Relaxed structures from a DFT study of these cases:
- P on Si's site with added H near the interface of Si4O5N2 on Si(001)
- P on Si's site near the interface of Si4O5N2 on Si(001)

They can include metastable forms and reference structures, such as a clean host or a free molecule. Learned potentials proposed many of the starting structures, and made any amorphous part.

A periodic cell (H7N22O54PSi153, charge +1, net moment 1 μB), relaxed in r2SCAN:
237
Lattice="11.5491 0 0 0 11.5491 0 -0.5436 -0.5228 28.8671" pbc="T T T"
O 10.913 7.288 0.168
O 0.398 11.345 0.301
O 3.307 11.321 0.328
Si 10.303 11.414 0.496
Si 9.298 3.841 0.568
O 5.155 6.019 0.595
Si 4.949 11.249 0.623
Si 2.198 3.553 0.651
Si 4.574 7.529 0.653
Si 5.198 3.279 0.821
Si 9.467 7.442 1.004
Si 2.273 7.58 1.01
Si 1.847 11.345 1.119
Si 9.562 1.785 1.806
O 5.55 8.064 1.846
Si 5.472 5.228 2.037
Si 1.792 5.519 2.02
Si 9.552 9.574 1.956
Si 5.487 1.453 2.133
Si 1.836 1.822 2.23
Si 9.377 5.51 2.23
Si 5.535 9.657 2.284
Si 1.818 9.414 2.374
Si 7.585 1.714 3.256
Si 11.351 1.854 3.408
Si 7.39 5.593 3.42
Si 11.402 5.55 3.426
Si 7.618 9.644 3.385
Si 3.647 5.553 3.503
Si 11.337 9.447 3.509
Si 3.697 1.719 3.625
Si 3.687 9.56 3.735
Si 7.497 3.636 4.735
Si 7.497 7.601 4.7
Si 7.581 -0.072 4.809
Si 11.352 7.491 4.808
Si 11.36 11.441 4.776
Si 3.697 3.679 4.912
Si 11.373 3.695 4.86
Si 3.696 7.506 4.868
Si 3.639 11.443 5.045
Si 9.405 7.522 6.133
Si 1.743 3.672 6.234
Si 5.641 3.658 6.213
Si 9.412 3.685 6.17
Si 1.733 7.526 6.179
Si 5.639 7.547 6.178
Si 1.664 11.429 6.245
Si 5.658 11.42 6.21
Si 9.473 11.435 6.184
Si 5.65 5.615 7.543
Si 9.407 5.622 7.541
Si 1.705 9.469 7.523
Si 5.62 9.477 7.538
Si 9.435 9.473 7.5
Si 1.72 1.769 7.612
Si 5.622 1.752 7.592
Si 9.454 1.773 7.578
Si 1.74 5.62 7.57
Si 3.651 9.492 8.848
Si 3.673 1.737 8.921
Si 7.53 1.754 8.944
Si 3.698 5.609 8.899
Si 11.35 5.609 8.917
Si 7.533 9.49 8.905
Si 11.351 9.483 8.886
Si 11.369 1.756 8.967
Si 7.523 5.633 8.955
Si 3.672 7.589 10.213
Si 11.344 7.585 10.239
Si 7.522 -0.165 10.321
Si -0.18 3.677 10.293
Si 3.681 3.661 10.257
Si 7.521 3.68 10.273
Si 7.519 7.594 10.287
Si -0.168 11.357 10.331
Si 3.654 11.356 10.287
Si 1.767 3.612 11.626
Si 9.433 3.648 11.618
Si 5.596 3.686 11.62
Si 1.744 7.493 11.558
Si 9.455 7.611 11.629
Si 5.559 7.662 11.618
Si 5.555 -0.145 11.665
Si 9.451 -0.144 11.684
Si 1.778 11.317 11.713
Si 9.482 5.62 12.84
Si 5.546 5.693 12.842
Si 1.752 5.558 12.928
Si 5.569 1.77 13.019
Si 1.741 1.714 13.069
Si 9.442 1.771 13.062
Si 5.633 9.544 13.123
Si 9.431 9.509 13.063
Si 1.811 9.296 13.209
Si 7.52 5.788 14.04
H 1.886 7.909 13.969
Si -0.208 5.463 14.24
Si 3.692 5.684 14.276
Si -0.186 1.731 14.449
Si 7.48 1.738 14.391
Si 3.676 1.819 14.426
Si -0.213 9.457 14.451
Si 7.56 9.637 14.544
P 3.786 9.514 14.561
Si 7.327 3.877 15.288
Si -0.154 7.384 15.535
Si 7.534 7.554 15.595
Si 3.611 3.827 15.746
Si -0.202 -0.196 15.831
Si 3.758 -0.085 15.831
Si -0.265 3.644 15.835
Si 3.749 7.487 15.859
Si 7.631 0.002 16.072
Si 9.062 3.869 16.756
Si 5.619 4.463 16.803
Si 9.479 7.084 16.796
Si 1.669 6.931 16.921
Si 1.751 0.135 17.036
H 1.823 1.635 17.016
Si 5.793 6.823 16.96
Si 1.708 4.391 17.067
Si 5.607 -0.048 17.338
N 9.273 5.432 17.428
Si 9.678 -0.025 17.507
O 8.295 2.761 17.772
O 1.372 7.881 18.228
O 5.366 10.104 18.219
O 6.035 3.96 18.343
N 5.648 1.348 18.43
N 9.769 7.637 18.428
O 1.985 3.718 18.543
O 6.286 6.986 18.515
O 9.472 10.237 18.471
O 10.232 1.135 18.551
Si 6.899 2.606 18.612
Si 9.695 6.008 18.965
Si 1.846 -0.054 19.382
Si 9.384 8.94 19.439
O 11.131 5.444 19.459
N 3.564 -0.102 19.614
O 3.416 8.668 19.569
Si 4.429 9.939 19.569
Si 1.806 8.383 19.701
Si 4.539 1.325 19.803
N 1.048 1.492 19.944
Si 7.135 7.065 19.905
Si 1.927 3.045 20.029
N 7.796 8.669 20.027
Si 10.869 1.333 20.054
O 7.402 2.323 20.111
N 8.478 5.923 20.135
N 1.186 9.996 20.072
N 3.486 2.53 20.571
O 1.353 7.103 20.673
O 7.558 -0.297 20.807
Si 0.44 5.702 20.823
O 10.371 9.032 20.774
O 5.412 9.71 20.827
O 10.606 0.001 20.92
O 10.151 2.515 20.905
H 6.129 6.836 20.942
O 1.325 4.297 20.968
Si 7.018 9.75 21.087
Si 7.051 1.189 21.244
Si -0.105 10.2 21.201
N 5.369 1.163 21.349
Si 9.01 5.65 21.746
N 10.748 5.872 22.033
H 2.898 0.533 22.088
Si 3.881 1.619 22.085
O 8.618 4.16 22.234
Si 9.256 2.681 22.276
O 8.002 1.656 22.461
O 8.095 6.709 22.558
O 7.322 9.282 22.619
O 0.538 10.379 22.684
Si 7.23 7.826 23.332
O 5.642 7.439 23.371
O 10.184 2.455 23.567
O 3.953 2.053 23.653
Si 10.962 6.166 23.726
H 1.221 4.692 23.76
O 10.807 7.751 24.076
Si 1.011 10.898 24.178
H 7.075 4.381 24.338
N 0.862 5.462 24.311
O 3.228 8.1 24.339
O 2.521 -0.063 24.37
O 9.642 5.54 24.455
O 0.061 0.567 24.638
Si 4.706 7.518 24.692
Si 3.585 1.043 24.923
Si 10.489 1.677 24.949
N 7.838 7.753 24.931
N 0.88 9.492 25.137
N 7.108 4.955 25.169
Si 8.383 6.087 25.324
Si 10.907 8.761 25.35
O 4.919 0.275 25.425
O 4.599 6.031 25.372
O 9.79 9.923 25.429
Si 2.198 8.508 25.548
O 9.206 0.93 25.598
N 5.379 8.621 25.828
O 10.996 2.798 25.983
Si 1.35 5.553 25.968
Si 7.06 8.835 26.045
N 7.274 10.556 26.027
O 3.029 1.954 26.138
Si 5.73 5.148 26.166
O 1.808 7.082 26.216
Si 8.901 11.023 26.24
O 2.477 4.473 26.398
Si 5.935 -0.077 26.658
O 10.877 7.921 26.727
O 2.96 9.382 26.662
N 5.097 3.674 26.794
N 8.87 6.155 26.948
Si 3.403 3.29 27.015
N 0.007 5.262 27.014
Si 4.455 9.104 27.178
O 6.495 1.301 27.305
Si -0.394 3.623 27.354
O 6.29 6.037 27.417
Si 10.459 6.515 27.429
O 7.455 8.383 27.563
O 9.229 11.018 27.833
Si 6.082 2.756 27.925
N 5.102 10.542 27.885
Si 7.624 6.795 27.95
O 0.724 2.83 28.2
O 4.378 7.892 28.229
O 9.895 3.604 28.334
O 7.433 3.452 28.477
H 1.208 7.304 28.524
N 3.192 2.986 28.731

A periodic cell (H7N22O54PSi153, charge +1, net moment 1 μB), relaxed in r2SCAN:
237
Lattice="11.5491 0 0 0 11.5491 0 -0.5436 -0.5228 28.8671" pbc="T T T"
O 10.914 7.293 0.166
O 3.309 11.327 0.325
O 0.399 11.351 0.299
Si 10.305 11.418 0.495
Si 9.299 3.844 0.566
O 5.154 6.024 0.592
Si 4.951 11.253 0.622
Si 2.198 3.557 0.651
Si 4.576 7.534 0.651
Si 5.199 3.282 0.823
Si 9.469 7.447 1.003
Si 2.274 7.586 1.007
Si 1.849 11.351 1.116
Si 9.563 1.789 1.806
O 5.551 8.069 1.844
Si 5.474 5.234 2.034
Si 1.793 5.526 2.016
Si 9.553 9.58 1.955
Si 5.489 1.457 2.135
Si 1.839 1.826 2.23
Si 9.379 5.515 2.226
Si 5.536 9.663 2.283
Si 1.82 9.42 2.371
Si 7.588 1.72 3.259
Si 11.354 1.858 3.405
Si 7.392 5.603 3.414
Si 11.404 5.559 3.421
Si 7.619 9.652 3.384
Si 3.648 5.56 3.499
Si 11.34 9.455 3.505
Si 3.698 1.724 3.626
Si 3.688 9.566 3.733
Si 7.501 3.649 4.731
Si 7.5 7.61 4.698
Si 7.584 -0.067 4.812
Si 11.356 7.498 4.803
Si 11.364 11.446 4.774
Si 3.697 3.686 4.909
Si 11.38 3.703 4.852
Si 3.697 7.513 4.865
Si 3.64 11.447 5.046
Si 9.409 7.532 6.128
Si 1.665 -0.114 6.246
Si 9.479 -0.108 6.186
Si 1.744 3.683 6.231
Si 5.644 3.672 6.205
Si 9.421 3.701 6.159
Si 1.735 7.534 6.178
Si 5.64 7.556 6.174
Si 5.658 11.426 6.212
Si 5.649 5.626 7.54
Si 9.425 5.633 7.535
Si 1.707 9.475 7.526
Si 5.618 9.481 7.539
Si 9.448 9.477 7.503
Si 1.722 1.78 7.605
Si 5.627 1.767 7.581
Si 9.464 1.789 7.564
Si 1.744 5.63 7.571
Si 3.68 1.759 8.907
Si 7.54 1.767 8.925
Si 3.699 5.632 8.903
Si 7.534 5.629 8.934
Si 11.358 5.636 8.927
Si 3.648 9.497 8.856
Si 7.537 9.49 8.898
Si 11.359 9.484 8.901
Si 11.37 1.776 8.961
Si 3.666 7.598 10.236
Si -0.171 -0.171 10.318
Si 3.667 -0.165 10.263
Si 7.538 -0.154 10.295
Si -0.177 3.697 10.289
Si 3.686 3.679 10.251
Si 7.527 3.684 10.261
Si -0.173 7.595 10.279
Si 7.538 7.581 10.263
Si 5.571 -0.138 11.635
Si 9.434 3.647 11.611
Si 1.771 3.66 11.622
Si 5.603 3.689 11.611
Si 9.454 7.604 11.627
Si 5.58 7.658 11.595
Si 1.787 -0.155 11.685
Si 9.45 -0.149 11.681
Si 1.768 7.544 11.653
Si 9.48 5.613 12.841
Si 5.551 5.695 12.833
Si 5.576 1.768 13.002
Si 1.747 5.577 12.964
Si 5.674 9.543 13.034
Si 1.732 1.766 13.055
Si 9.434 1.766 13.051
Si 1.726 9.463 13.057
Si 9.403 9.496 13.062
Si 7.517 5.777 14.043
Si -0.22 5.433 14.253
Si 3.702 5.648 14.279
Si -0.198 1.713 14.436
Si 7.476 1.73 14.386
Si 3.675 1.818 14.4
Si -0.215 9.42 14.403
Si 7.523 9.633 14.533
P 3.223 9.44 14.92
Si 7.323 3.865 15.29
Si -0.125 7.356 15.533
Si 7.539 7.551 15.589
Si -0.197 -0.225 15.808
Si -0.28 3.608 15.838
Si 3.601 3.801 15.756
H 2.056 9.412 15.761
Si 3.703 -0.018 15.878
Si 3.735 7.354 15.928
Si 7.62 -0.008 16.065
Si 9.056 3.859 16.759
Si 5.614 4.438 16.807
Si 9.49 7.083 16.792
Si 1.655 6.833 16.967
Si 5.818 6.793 16.966
Si 1.7 0.243 17.067
H 1.634 1.736 17.079
Si 1.68 4.342 17.084
Si 5.594 -0.054 17.335
N 9.283 5.428 17.421
Si 9.679 -0.04 17.496
O 8.294 2.755 17.783
O 1.366 7.84 18.236
O 5.348 10.094 18.208
O 6.03 3.945 18.35
N 5.644 1.335 18.438
N 9.774 7.63 18.426
O 10.244 1.117 18.543
O 6.294 6.965 18.52
O 9.471 10.226 18.465
Si 6.896 2.593 18.619
O 1.977 3.688 18.564
Si 9.699 6 18.962
Si 1.836 -0.054 19.396
Si 9.384 8.931 19.437
O 11.134 5.436 19.463
N 3.555 -0.113 19.619
O 3.407 8.658 19.564
Si 4.42 9.929 19.564
Si 1.798 8.368 19.703
Si 4.534 1.312 19.811
Si 7.14 7.054 19.91
N 1.038 1.481 19.984
N 7.795 8.66 20.023
Si 10.858 1.319 20.058
O 7.396 2.313 20.119
Si 1.919 3.03 20.054
N 8.483 5.914 20.134
N 1.177 9.985 20.065
N 3.482 2.516 20.584
O 1.35 7.095 20.685
O 7.555 -0.306 20.806
Si 0.438 5.694 20.831
O 10.369 9.017 20.774
O 5.41 9.698 20.816
O 10.589 -0.016 20.917
O 10.133 2.502 20.901
H 6.133 6.826 20.946
O 1.322 4.29 20.984
Si 7.015 9.741 21.082
Si 7.047 1.177 21.25
Si -0.111 10.189 21.2
N 5.365 1.147 21.356
Si 9.009 5.642 21.748
N 10.744 5.864 22.037
H 2.902 0.516 22.098
Si 3.88 1.606 22.094
O 8.611 4.153 22.235
Si 9.247 2.673 22.278
O 7.996 1.645 22.468
O 8.093 6.703 22.555
O 7.317 9.275 22.614
O 0.54 10.377 22.679
Si 7.227 7.82 23.331
O 5.64 7.433 23.37
O 10.181 2.452 23.564
O 3.95 2.049 23.658
Si 10.96 6.163 23.728
H 1.219 4.691 23.761
O 10.804 7.749 24.073
Si 1.01 10.896 24.175
H 7.072 4.379 24.341
N 0.86 5.461 24.312
O 3.227 8.099 24.338
O 2.519 -0.066 24.374
O 9.64 5.538 24.457
O 0.059 0.564 24.632
Si 4.705 7.517 24.692
Si 3.583 1.04 24.928
Si 10.49 1.677 24.947
N 7.837 7.751 24.929
N 0.878 9.49 25.133
N 7.106 4.955 25.171
Si 8.382 6.086 25.325
Si 10.905 8.76 25.347
O 4.919 0.274 25.425
O 4.597 6.032 25.374
O 9.79 9.922 25.427
Si 2.198 8.508 25.547
O 9.208 0.931 25.599
N 5.379 8.623 25.825
O 11.002 2.797 25.978
Si 1.35 5.553 25.968
Si 7.06 8.836 26.042
N 7.274 10.557 26.025
O 3.028 1.952 26.143
Si 5.729 5.149 26.168
O 1.808 7.081 26.215
Si 8.902 11.023 26.239
O 2.477 4.472 26.397
Si 5.937 -0.076 26.657
O 10.877 7.919 26.723
O 2.959 9.384 26.66
N 5.096 3.675 26.794
N 8.869 6.155 26.949
Si 3.403 3.29 27.016
N 0.007 5.261 27.014
Si 4.455 9.107 27.175
O 6.497 1.303 27.304
Si -0.393 3.622 27.352
O 6.29 6.039 27.417
Si 10.459 6.515 27.428
O 7.455 8.385 27.56
O 9.23 11.018 27.832
Si 6.082 2.757 27.925
N 5.103 10.544 27.884
Si 7.623 6.797 27.95
O 0.725 2.831 28.199
O 4.38 7.895 28.226
O 9.893 3.6 28.327
O 7.432 3.455 28.478
H 1.209 7.311 28.521
N 3.192 2.989 28.733

A periodic cell (H7N22O54PSi153, charge +2), relaxed in r2SCAN:
237
Lattice="11.5491 0 0 0 11.5491 0 -0.5436 -0.5228 28.8671" pbc="T T T"
O 10.914 7.296 0.173
O 0.394 11.349 0.3
O 3.305 11.328 0.326
Si 10.3 11.42 0.485
Si 2.197 3.553 0.644
Si 9.296 3.848 0.566
O 5.145 6.021 0.587
Si 4.569 7.533 0.645
Si 4.948 11.252 0.613
Si 5.2 3.279 0.816
Si 9.465 7.447 1
Si 2.267 7.587 0.999
Si 1.845 11.351 1.113
Si 9.555 1.79 1.802
O 5.537 8.065 1.848
Si 9.545 9.582 1.947
Si 5.465 5.233 2.028
Si 1.784 5.526 2.008
Si 5.484 1.455 2.131
Si 1.83 1.827 2.226
Si 9.37 5.518 2.227
Si 5.527 9.66 2.278
Si 1.812 9.418 2.368
Si 7.578 1.72 3.249
Si 11.343 1.859 3.4
Si 7.379 5.606 3.406
Si 11.396 5.556 3.417
Si 7.61 9.653 3.374
Si 3.638 5.559 3.491
Si 11.329 9.456 3.498
Si 3.692 1.724 3.618
Si 3.68 9.566 3.729
Si 7.478 3.65 4.718
Si 7.482 7.612 4.687
Si 7.568 -0.066 4.802
Si 11.341 7.499 4.796
Si 11.349 11.449 4.769
Si 3.684 3.686 4.899
Si 11.363 3.703 4.851
Si 3.685 7.511 4.858
Si 3.628 11.448 5.039
Si 9.39 3.702 6.147
Si 9.389 7.53 6.116
Si 1.653 -0.111 6.236
Si 9.46 -0.104 6.174
Si 1.733 3.681 6.222
Si 5.628 3.672 6.199
Si 1.72 7.532 6.167
Si 5.627 7.555 6.168
Si 5.646 11.428 6.205
Si 5.63 5.625 7.532
Si 9.384 5.633 7.524
Si 1.691 9.475 7.509
Si 5.603 9.482 7.53
Si 9.413 9.478 7.484
Si 1.71 1.781 7.597
Si 5.607 1.768 7.576
Si 9.419 1.792 7.553
Si 1.728 5.628 7.559
Si 3.631 9.496 8.841
Si 3.666 1.76 8.906
Si 7.507 1.759 8.939
Si 11.338 1.803 8.922
Si 3.683 5.627 8.895
Si 7.504 5.63 8.943
Si 11.329 5.611 8.893
Si 7.516 9.49 8.9
Si 11.333 9.488 8.865
Si 11.298 -0.148 10.249
Si 3.644 7.601 10.22
Si 11.298 7.581 10.213
Si 3.644 -0.173 10.253
Si 7.486 -0.166 10.317
Si -0.191 3.698 10.288
Si 3.675 3.68 10.252
Si 7.51 3.683 10.269
Si 7.49 7.588 10.274
Si 1.713 -0.095 11.601
Si 9.424 3.644 11.612
Si 1.765 3.663 11.625
Si 5.588 3.686 11.618
Si 1.702 7.489 11.568
Si 5.537 7.646 11.62
Si 9.424 7.593 11.618
Si 5.52 -0.144 11.675
Si 9.423 -0.14 11.675
Si 1.363 9.468 12.735
Si 9.472 5.609 12.842
Si 5.543 5.684 12.852
Si 5.572 1.772 13.021
Si 1.734 5.582 12.971
Si 9.394 9.494 13.04
Si 1.728 1.766 13.063
Si 9.438 1.768 13.057
Si 5.668 9.525 13.121
H 2.769 9.424 13.979
Si 7.517 5.774 14.052
Si -0.227 5.433 14.256
Si 3.697 5.675 14.294
Si -0.189 1.721 14.446
Si 7.485 1.73 14.392
Si 3.678 1.804 14.417
Si -0.235 9.418 14.421
Si 7.569 9.633 14.562
P 4.019 9.455 14.781
Si 7.344 3.86 15.302
Si -0.119 7.357 15.53
Si 7.558 7.541 15.603
Si -0.173 -0.223 15.806
Si 3.618 3.81 15.756
Si 3.79 -0.061 15.89
Si -0.262 3.619 15.853
Si 3.794 7.404 15.955
Si 7.652 0.004 16.08
Si 9.076 3.863 16.776
Si 5.638 4.429 16.817
Si 9.507 7.086 16.808
H 1.822 1.597 16.998
Si 5.849 6.778 16.992
Si 1.677 6.909 16.959
Si 1.758 0.096 17.055
Si 1.716 4.368 17.083
Si 5.644 -0.043 17.373
N 9.305 5.432 17.428
Si 9.707 -0.045 17.5
O 8.317 2.762 17.799
O 1.368 7.877 18.242
O 5.389 10.095 18.222
O 6.047 3.944 18.36
N 9.792 7.634 18.434
O 10.274 1.121 18.528
N 5.68 1.341 18.46
O 2.001 3.692 18.55
O 6.32 6.957 18.539
O 9.486 10.226 18.466
Si 6.924 2.602 18.644
Si 9.721 6.004 18.975
Si 1.866 -0.067 19.408
Si 9.401 8.935 19.449
O 11.16 5.442 19.462
N 3.586 -0.111 19.615
O 3.43 8.66 19.556
Si 4.448 9.927 19.574
Si 1.822 8.374 19.718
Si 4.56 1.315 19.827
Si 7.164 7.053 19.933
Si 10.886 1.322 20.047
N 1.067 1.477 19.952
Si 1.946 3.031 20.045
N 7.814 8.661 20.033
O 7.423 2.323 20.141
N 8.506 5.912 20.143
N 1.208 9.986 20.094
N 3.505 2.519 20.583
O 1.378 7.09 20.683
O 7.569 -0.304 20.81
Si 0.461 5.692 20.836
O 10.391 9.022 20.778
O 5.428 9.696 20.829
O 10.612 -0.013 20.9
O 10.164 2.503 20.892
O 1.342 4.284 20.973
H 6.151 6.826 20.961
Si 7.034 9.742 21.096
Si -0.094 10.195 21.214
Si 7.07 1.179 21.267
N 5.387 1.154 21.371
Si 9.032 5.639 21.76
N 10.767 5.864 22.04
H 2.917 0.524 22.096
Si 3.897 1.614 22.104
O 8.638 4.147 22.235
Si 9.28 2.669 22.276
O 8.032 1.638 22.476
O 8.109 6.703 22.556
O 7.338 9.274 22.623
O 0.537 10.395 22.695
Si 7.241 7.816 23.337
O 5.653 7.434 23.369
O 10.223 2.446 23.555
O 3.958 2.056 23.665
Si 10.976 6.163 23.735
H 1.213 4.669 23.784
O 10.819 7.747 24.078
Si 1.019 10.902 24.192
H 7.085 4.369 24.345
N 0.874 5.459 24.319
O 3.235 8.097 24.337
O 2.531 -0.065 24.373
O 9.65 5.536 24.454
O 0.078 0.57 24.667
Si 4.713 7.515 24.688
Si 3.591 1.041 24.932
N 7.848 7.746 24.933
Si 10.499 1.68 24.951
N 0.887 9.49 25.139
N 7.115 4.95 25.171
Si 8.392 6.08 25.327
O 4.927 0.277 25.427
O 4.605 6.028 25.369
Si 10.913 8.761 25.351
O 9.798 9.924 25.423
Si 2.207 8.507 25.546
O 9.208 0.932 25.583
N 5.388 8.619 25.824
O 10.983 2.811 25.983
Si 1.358 5.555 25.975
Si 7.068 8.833 26.043
N 7.28 10.554 26.023
O 3.031 1.95 26.146
Si 5.735 5.146 26.164
O 1.815 7.084 26.219
Si 8.906 11.026 26.228
O 2.483 4.474 26.404
Si 5.945 -0.078 26.656
O 10.879 7.924 26.729
O 2.968 9.386 26.659
N 5.101 3.672 26.792
Si 3.408 3.289 27.015
N 0.015 5.266 27.023
N 8.876 6.151 26.952
Si 4.463 9.104 27.171
O 6.506 1.299 27.307
Si -0.393 3.629 27.356
O 6.293 6.036 27.416
Si 10.464 6.518 27.433
O 7.461 8.383 27.561
O 9.233 11.029 27.823
Si 6.088 2.755 27.919
Si 7.626 6.794 27.946
N 5.108 10.542 27.883
O 0.726 2.826 28.192
O 4.384 7.897 28.227
O 9.905 3.613 28.348
O 7.436 3.457 28.473
H 1.201 7.321 28.516
N 3.194 2.985 28.733

A periodic cell (H7N22O54PSi153, charge +2), relaxed in r2SCAN:
237
Lattice="11.5491 0 0 0 11.5491 0 -0.5436 -0.5228 28.8671" pbc="T T T"
O 10.914 7.3 0.168
O 3.308 11.342 0.347
O 0.396 11.364 0.32
Si 10.299 11.43 0.492
Si 2.197 3.559 0.641
Si 9.296 3.853 0.56
O 5.156 6.032 0.602
Si 4.954 11.268 0.614
Si 4.582 7.546 0.653
Si 5.198 3.285 0.81
Si 9.467 7.455 0.996
Si 2.277 7.596 1.006
Si 1.846 11.363 1.125
Si 9.558 1.803 1.814
O 5.56 8.087 1.844
Si 5.476 5.239 2.038
Si 1.796 5.535 2.025
Si 9.545 9.589 1.96
Si 5.494 1.471 2.143
Si 1.834 1.845 2.246
Si 9.38 5.527 2.228
Si 5.536 9.675 2.294
Si 1.816 9.423 2.382
Si 7.59 1.733 3.268
Si 11.347 1.875 3.411
Si 7.395 5.61 3.418
Si 11.403 5.567 3.422
Si 7.619 9.668 3.397
Si 3.65 5.561 3.502
Si 11.331 9.475 3.51
Si 3.701 1.734 3.627
Si 3.683 9.575 3.74
Si 7.5 3.663 4.74
Si 7.501 7.622 4.703
Si 11.361 -0.085 4.787
Si 7.588 -0.049 4.826
Si 11.357 7.514 4.807
Si 3.7 3.697 4.92
Si 11.374 3.721 4.865
Si 3.702 7.52 4.872
Si 3.644 -0.092 5.054
Si 9.407 7.547 6.131
Si 5.66 -0.109 6.222
Si 9.478 -0.088 6.202
Si 1.746 3.696 6.233
Si 5.648 3.682 6.215
Si 9.416 3.717 6.172
Si 1.736 7.547 6.179
Si 5.643 7.566 6.18
Si 1.666 -0.098 6.252
Si 5.646 5.64 7.547
Si 9.42 5.651 7.545
Si 1.71 9.492 7.528
Si 5.62 9.496 7.545
Si 9.446 9.494 7.508
Si 1.724 1.801 7.611
Si 5.626 1.783 7.594
Si 9.458 1.814 7.583
Si 1.742 5.644 7.57
Si 3.68 1.775 8.915
Si 7.534 1.771 8.947
Si 3.696 5.646 8.904
Si 7.53 5.649 8.948
Si 11.358 5.652 8.925
Si 3.649 9.51 8.858
Si 7.537 9.498 8.903
Si 11.357 9.499 8.897
Si 11.375 1.796 8.965
Si 3.657 7.612 10.234
Si 7.533 -0.151 10.315
Si -0.174 -0.149 10.308
Si 3.662 -0.146 10.266
Si -0.173 3.723 10.298
Si 3.678 3.703 10.259
Si 7.515 3.702 10.274
Si -0.174 7.609 10.271
Si 7.528 7.601 10.281
Si 5.564 -0.127 11.643
Si 9.436 3.649 11.611
Si 1.776 3.681 11.642
Si 5.591 3.701 11.625
Si 1.758 7.572 11.644
Si 9.463 7.612 11.626
Si 5.566 7.668 11.6
Si 9.46 -0.151 11.682
Si 1.772 -0.137 11.669
Si 9.471 5.619 12.832
Si 5.515 5.72 12.858
Si 5.566 1.783 13.015
Si 1.741 5.623 12.976
Si 1.738 1.777 13.057
Si 9.438 1.767 13.051
Si 1.808 9.492 13.051
Si 9.456 9.495 13.07
Si 5.623 9.551 13.076
Si 7.51 5.777 14.036
Si -0.232 5.434 14.249
Si 3.674 5.698 14.313
Si -0.188 1.7 14.438
Si 7.482 1.723 14.387
Si 3.672 1.813 14.419
Si -0.139 9.415 14.421
P 3.728 9.495 14.425
Si 7.551 9.625 14.528
Si 7.307 3.863 15.281
Si -0.149 7.349 15.537
Si 7.522 7.541 15.586
Si -0.188 -0.237 15.813
Si 3.739 -0.131 15.783
Si -0.289 3.603 15.826
Si 3.587 3.825 15.751
Si 7.626 -0.018 16.062
Si 3.702 7.627 16.065
Si 9.046 3.851 16.751
Si 5.605 4.431 16.8
Si 9.467 7.071 16.794
Si 1.756 0.109 17.024
H 1.816 1.61 16.999
Si 1.616 6.822 16.97
Si 5.796 6.781 16.964
H 3.526 8.808 16.998
Si 1.672 4.333 17.079
Si 5.595 -0.086 17.326
N 9.281 5.413 17.418
Si 9.679 -0.058 17.491
O 8.28 2.737 17.755
O 5.388 10.086 18.238
O 6.022 3.93 18.336
O 1.333 7.794 18.265
N 5.628 1.321 18.407
N 9.764 7.617 18.421
O 10.233 1.107 18.529
O 1.965 3.661 18.544
O 6.323 6.937 18.504
O 9.465 10.21 18.457
Si 6.884 2.573 18.598
Si 9.701 5.987 18.962
Si 1.841 -0.093 19.377
Si 9.379 8.918 19.436
O 11.137 5.426 19.461
N 3.558 -0.138 19.607
O 3.408 8.633 19.581
Si 4.426 9.904 19.572
Si 1.799 8.339 19.716
Si 4.53 1.291 19.793
N 1.039 1.448 19.942
Si 7.144 7.036 19.907
Si 10.859 1.3 20.04
Si 1.914 3.002 20.036
N 7.793 8.643 20.024
O 7.397 2.288 20.092
N 8.487 5.899 20.135
N 1.179 9.96 20.066
N 3.477 2.494 20.565
O 1.358 7.068 20.706
O 7.553 -0.325 20.794
Si 0.44 5.671 20.832
O 10.367 9.002 20.77
O 5.406 9.675 20.833
O 10.587 -0.033 20.901
O 10.144 2.485 20.889
H 6.13 6.806 20.937
O 1.315 4.258 20.97
Si 7.013 9.724 21.083
Si 7.048 1.16 21.232
Si -0.112 10.175 21.195
N 5.366 1.135 21.337
Si 9.011 5.625 21.748
N 10.746 5.846 22.038
H 2.905 0.499 22.09
Si 3.882 1.592 22.078
O 8.614 4.136 22.23
Si 9.253 2.656 22.263
O 8 1.63 22.447
O 8.094 6.683 22.562
O 7.328 9.264 22.614
O 0.531 10.374 22.677
Si 7.231 7.809 23.328
O 5.642 7.43 23.371
O 3.952 2.039 23.643
O 10.183 2.439 23.554
Si 10.96 6.156 23.726
H 1.242 4.707 23.757
O 10.799 7.742 24.072
Si 1.008 10.892 24.169
H 7.072 4.375 24.345
N 0.863 5.461 24.316
O 3.226 8.101 24.341
O 2.519 -0.072 24.371
O 9.646 5.529 24.466
O 0.062 0.56 24.639
Si 4.705 7.519 24.688
Si 3.583 1.037 24.914
Si 10.491 1.674 24.94
N 7.837 7.746 24.93
N 0.876 9.487 25.131
N 7.107 4.951 25.175
Si 8.384 6.082 25.323
Si 10.904 8.756 25.342
O 4.918 0.275 25.424
O 4.596 6.035 25.378
O 9.788 9.919 25.429
Si 2.196 8.508 25.547
O 9.209 0.932 25.599
N 5.379 8.626 25.825
O 10.999 2.798 25.974
Si 1.35 5.557 25.968
Si 7.062 8.835 26.038
N 7.276 10.557 26.027
O 3.031 1.951 26.133
Si 5.729 5.153 26.165
O 1.811 7.083 26.225
Si 8.903 11.024 26.233
O 2.475 4.474 26.404
Si 5.94 -0.072 26.649
O 10.875 7.921 26.724
O 2.955 9.386 26.665
N 5.095 3.678 26.793
Si 3.403 3.289 27.002
N 0.007 5.264 27.018
N 8.867 6.153 26.952
Si 4.454 9.112 27.169
O 6.501 1.304 27.304
Si -0.397 3.625 27.343
O 6.286 6.038 27.424
Si 10.457 6.517 27.426
O 7.453 8.388 27.56
O 9.233 11.025 27.832
Si 6.083 2.76 27.914
Si 7.621 6.8 27.944
N 5.1 10.552 27.883
O 0.717 2.832 28.201
O 4.382 7.909 28.233
O 9.892 3.599 28.327
O 7.425 3.461 28.484
H 1.207 7.324 28.524
N 3.191 2.987 28.729
